Q: What does PET-MAD-S 1.6 (machine-learned potential) give for trigonal TlScCdF6 in P312, trigonal (remark: without LO-TO splitting)?
A: The highest Γ-point phonon frequency is 482 1/cm.